At the r2SCAN+rVV10 level, the reaction H2O(g) → OH* + H* (dissociative adsorption) at two neighbouring rebonded atoms at a step's foot (bare Si and bare Si) on clean 2×1-reconstructed Si(001) surface containing rebonded SB steps (periodic surface cell, 4.73 nm²) (remark: a structure isn't fully relaxed; the steps were kept buckled, though a level form with spins is lower in some methods) shows a difference in zero-point energy between the product and the separated reactants (product minus reactants) of 0.03 eV.